First-principles data

At the DFT (r2SCAN) level, the (210) surface of actinium aluminum oxide AcAlO3 (space group Pm-3m) shows a surface energy of 1.62 J/m2.

At the r2SCAN+rVV10 level, the (201) surface of Sr3EuO4 (space group Cmmm) shows a surface energy of 0.71 J/m2.

According to r2SCAN+rVV10, the (010) surface of Sb5Se (space group Imm2) has a surface energy of 0.38 J/m2.

According to DFT (r2SCAN), the (10-11) surface of intermetallic Dy2Fe14Al3 (space group R3m) has a surface energy of 1.77 J/m2.

At the DFT (r2SCAN) level, the (20-21) surface of titanium phosphide TiP (space group P63/mmc) shows a surface energy of 1.51 J/m2.

According to r2SCAN+rVV10, the (11-21) surface of Bi3OTe3 (space group P63/m) (remark: perhaps lowered by a distortion) has a surface energy of 0.35 J/m2.

According to DFT (r2SCAN), the (041) surface of intermetallic Y2Ni4Ga3 (space group Cmce) (ISPIN = 1) has a surface energy of 1.48 J/m2.

At the r2SCAN+rVV10 level, the (010) surface of intermetallic YZr2Ga (space group Cmcm) shows a surface energy of 1.02 J/m2.

At the DFT (r2SCAN) level, the (103) surface of barium palladium antimonide BaPd2Sb2 (space group I4/mmm) shows a surface energy of 0.52 J/m2.

According to DFT (r2SCAN), the (111) surface of orthorhombic IrSi has a surface energy of 2.07 J/m2.

At the DFT (r2SCAN) level, the (10-1) surface of RhAg18N6Se5O18 (space group P1) (remark: may be polar) shows a surface energy of 0.48 J/m2.

According to r2SCAN+rVV10, the (102) surface of indium selenide In6Se7 (space group P21/m) has a surface energy of 0.42 J/m2.

According to DFT (r2SCAN), the (301) surface of intermetallic FeNi8 (space group I4/mmm) has a surface energy of 2.22 J/m2.

At the DFT (r2SCAN) level, the (111) surface of Ag2O3 (space group Fdd2) shows a surface energy of 0.85 J/m2.

According to DFT (r2SCAN), the (010) surface of BaHg12Cd11O24 (space group C2/m) has a surface energy of 0.60 J/m2.

At the DFT (r2SCAN) level, the (110) surface of intermetallic UTi3Tc4 (space group Pmmm) shows a surface energy of 2.37 J/m2.

At the DFT (r2SCAN) level, the (11-1) surface of zirconium tin oxide Zr3SnO8 (space group P2) shows a surface energy of 1.39 J/m2.

At the DFT (r2SCAN) level, the (010) surface of lead cadmium oxide PbCd2O4 (space group Pbam) shows a surface energy of 0.93 J/m2.

At the DFT (r2SCAN) level, the (001) surface of intermetallic Hf2Be2Ga (space group P4/mbm) shows a surface energy of 2.42 J/m2.

At the r2SCAN+rVV10 level, the (211) surface of Ta5W4 (space group I4/mmm) shows a surface energy of 3.67 J/m2.

According to DFT (r2SCAN), the (100) surface of titanium indium oxide Ti6In2O (space group C2/m) has a surface energy of 1.68 J/m2.

At the DFT (r2SCAN) level, the (001) surface of Sc7Ni2Te2 (space group Imm2) shows a surface energy of 1.00 J/m2.

At the DFT (r2SCAN) level, the (100) surface of intermetallic YNiSn (space group Pnma) (ISPIN = 1) shows a surface energy of 1.39 J/m2.

At the DFT (r2SCAN) level, the (01-15) surface of intermetallic YIr3 (space group R-3m) shows a surface energy of 2.20 J/m2.

At the r2SCAN+rVV10 level, the (001) surface of intermetallic Sc5Cu4Ag (space group P4/mmm) shows a surface energy of 1.54 J/m2.

At the DFT (r2SCAN) level, the (10-10) surface of intermetallic NiCu15 (space group P-6m2) (ISPIN = 1) shows a surface energy of 1.66 J/m2.

At the DFT (r2SCAN) level, the (221) surface of intermetallic WMo3 (space group Fm-3m) shows a surface energy of 3.34 J/m2.

According to DFT (PBEsol), the (103) surface of Zn8RhSi7Sb16 (space group I-4) has a surface energy of 0.62 J/m2.

At the r2SCAN+rVV10 level, the (331) surface of magnesium cadmium sulfide Mg3CdS4 (space group P-43m) shows a surface energy of 0.90 J/m2.

According to DFT (r2SCAN), the (010) surface of LiInS2 (space group Pna21) has a surface energy of 0.53 J/m2.

At the DFT-LDA level, the (10-12) surface of hafnium zirconium carbide HfZr2C3 (space group P-3m1) shows a surface energy of 2.01 J/m2.

According to DFT (r2SCAN), the (0001) surface of FePd2 (space group P-3m1) has a surface energy of 1.17 J/m2.